## NaWSi2 (P4/nmm)
DFT-r2SCAN results
volumetric mass density: 6.04 g/cc
decomposition energy (negative if stable): 38 meV per atom
cohesion energy: 4.79 eV per atom
density of states at the Fermi level: 0.22 per eV per atom

## CuMn2O3 (P-1)
r2SCAN+U results
volumetric mass density: 5.26 g/cc
decomposition energy (negative if stable): 51 meV per atom

## TaPt2 (Cmcm)
DFT-r2SCAN results
volumetric mass density: 19.94 g/cc
cohesion energy: 7.12 eV per atom
density of states at the Fermi level: 0.426 per eV per atom

## BaRu2O5 (R3m)
DFT-r2SCAN results
volumetric mass density: 7.24 g/cc
decomposition energy (negative if stable): 57 meV per atom
cohesion energy: 5.27 eV per atom
density of states at the Fermi level: 0.28 per eV per atom

## Mg2NbN3 (Ama2)
DFT-r2SCAN results
volumetric mass density: 3.16 g/cc
decomposition energy (negative if stable): 175 meV per atom
cohesion energy: 5.10 eV per atom

## Fe2Pd3CuAl6 (P4/mmm)
DFT-r2SCAN results
volumetric mass density: 6.86 g/cc
decomposition energy (negative if stable): 23 meV per atom
cohesion energy: 4.49 eV per atom
density of states at the Fermi level: 0.26 per eV per atom

## Sc2Au3P4 (R-3m)
r2SCAN+rVV10 results
volumetric mass density: 7.28 g/cc
decomposition energy (negative if stable): 252 meV per atom
cohesion energy: 4.34 eV per atom
density of states at the Fermi level: 0.19 per eV per atom

## Ga4O3 (P21/c)
DFT-r2SCAN results
volumetric mass density: 5.04 g/cc
decomposition energy (negative if stable): 24 meV per atom
cohesion energy: 4.33 eV per atom
density of states at the Fermi level: 0.03 per eV per atom